compound, symmetry, functional, result
PuMnKBr6, P-31c, r2SCAN+U, main component V_zz of the EFG tensor at K -0.34 ×10²¹ V/m²; K-site field-gradient asymmetry parameter 0.24; size of the K NMR quadrupolar coupling C_Q 0.493 MHz; highest K NQR frequency 0.249 MHz; main component V_zz of the EFG tensor at Mn -0.26 ×10²¹ V/m²; Mn-site field-gradient asymmetry parameter 0.51
Pd2EuLa, Amm2, r²SCAN, main component V_zz of the EFG tensor at La 2.18 ×10²¹ V/m²; La-site field-gradient asymmetry parameter 0.58; size of the La NMR quadrupolar coupling C_Q 10.9 MHz; highest La NQR frequency 2.25 MHz; main component V_zz of the EFG tensor at Eu -0.62 ×10²¹ V/m²; Eu-site field-gradient asymmetry parameter 0.29
CaGe5Br12, C2/m, r2SCAN+rVV10, main component V_zz of the EFG tensor at Ca 0.36 ×10²¹ V/m²; Ca-site field-gradient asymmetry parameter 0.01; size of the Ca NMR quadrupolar coupling C_Q 0.355 MHz; highest Ca NQR frequency 0.076 MHz
Ti2MgS4, C2/m, r²SCAN, main component V_zz of the EFG tensor at Mg -0.65 ×10²¹ V/m²; Mg-site field-gradient asymmetry parameter 0.25; size of the Mg NMR quadrupolar coupling C_Q 3.13 MHz; highest Mg NQR frequency 0.928 MHz; main component V_zz of the EFG tensor at Ti -2.84 ×10²¹ V/m²; Ti-site field-gradient asymmetry parameter 0.05
spinel Rh2MnO4, -, r2SCAN+U, main component V_zz of the EFG tensor at Mn 0.00 ×10²¹ V/m²; main component V_zz of the EFG tensor at Rh -2.21 ×10²¹ V/m²; Rh-site field-gradient asymmetry parameter 0.00; main component V_zz of the EFG tensor at O -1.42 ×10²¹ V/m²; O-site field-gradient asymmetry parameter 0.00; size of the O NMR quadrupolar coupling C_Q 0.880 MHz
NdCsS2, R-3m, r2SCAN+rVV10, main component V_zz of the EFG tensor at Cs -15.1 ×10²¹ V/m²; Cs-site field-gradient asymmetry parameter 0.00; size of the Cs NMR quadrupolar coupling C_Q 1.25 MHz; highest Cs NQR frequency 0.269 MHz; main component V_zz of the EFG tensor at S -0.018 ×10²¹ V/m²; S-site field-gradient asymmetry parameter 0.00
Ag4BaTe3, P4/mmm, r2SCAN+rVV10, main component V_zz of the EFG tensor at Ag 1.91 ×10²¹ V/m²; Ag-site field-gradient asymmetry parameter 0.46; main component V_zz of the EFG tensor at Ba 0.93 ×10²¹ V/m²; Ba-site field-gradient asymmetry parameter 0.00; size of the Ba NMR quadrupolar coupling C_Q 5.30 MHz; highest Ba NQR frequency 2.65 MHz
Ru3ZrSc2, P-3m1, r²SCAN, main component V_zz of the EFG tensor at Sc -0.11 ×10²¹ V/m²; Sc-site field-gradient asymmetry parameter 0.00; size of the Sc NMR quadrupolar coupling C_Q 0.600 MHz; highest Sc NQR frequency 0.129 MHz; main component V_zz of the EFG tensor at Zr 0.70 ×10²¹ V/m²; Zr-site field-gradient asymmetry parameter 0.00
Sn2Li5, R-3m, r²SCAN, main component V_zz of the EFG tensor at Sn 11.5 ×10²¹ V/m²; Sn-site field-gradient asymmetry parameter 0.00
C24H20Cl2CuN4O4, P-1, r2SCAN+rVV10, main component V_zz of the EFG tensor at Cu -8.87 ×10²¹ V/m²; Cu-site field-gradient asymmetry parameter 0.48; size of the Cu NMR quadrupolar coupling C_Q 47.2 MHz; highest Cu NQR frequency 24.5 MHz; main component V_zz of the EFG tensor at Cl 2.35 ×10²¹ V/m²; Cl-site field-gradient asymmetry parameter 1
Ca4Sr2Sb3F2, I4/mmm, r2SCAN+rVV10, main component V_zz of the EFG tensor at Sr -0.55 ×10²¹ V/m²; Sr-site field-gradient asymmetry parameter 0.00; size of the Sr NMR quadrupolar coupling C_Q 4.03 MHz; highest Sr NQR frequency 0.672 MHz; main component V_zz of the EFG tensor at Ca 2.07 ×10²¹ V/m²; Ca-site field-gradient asymmetry parameter 0.01
LiAsF6·H2O, Imma, r²SCAN, main component V_zz of the EFG tensor at Li -0.13 ×10²¹ V/m²; Li-site field-gradient asymmetry parameter 0.07; size of the Li NMR quadrupolar coupling C_Q 0.126 MHz; highest Li NQR frequency 0.063 MHz; main component V_zz of the EFG tensor at H 4.00 ×10²¹ V/m²; H-site field-gradient asymmetry parameter 0.11
In8Cu4Y, I4/mmm, r²SCAN, main component V_zz of the EFG tensor at Y 1.02 ×10²¹ V/m²; Y-site field-gradient asymmetry parameter 0.00; main component V_zz of the EFG tensor at Cu -1.36 ×10²¹ V/m²; Cu-site field-gradient asymmetry parameter 0.45; size of the Cu NMR quadrupolar coupling C_Q 7.24 MHz; highest Cu NQR frequency 3.74 MHz
ScCuOTe, P4/nmm, r²SCAN, main component V_zz of the EFG tensor at Te 18.8 ×10²¹ V/m²; Te-site field-gradient asymmetry parameter 0.00
InMnRh2, P4/mmm, r²SCAN, main component V_zz of the EFG tensor at Rh 1.18 ×10²¹ V/m²; Rh-site field-gradient asymmetry parameter 0.57; main component V_zz of the EFG tensor at Mn -0.88 ×10²¹ V/m²; Mn-site field-gradient asymmetry parameter 0.00; size of the Mn NMR quadrupolar coupling C_Q 7.02 MHz; highest Mn NQR frequency 2.11 MHz
UPa3Cs3S8, R-3m, r2SCAN+rVV10, main component V_zz of the EFG tensor at Cs -14.1 ×10²¹ V/m²; Cs-site field-gradient asymmetry parameter 0.58; size of the Cs NMR quadrupolar coupling C_Q 1.17 MHz; highest Cs NQR frequency 0.241 MHz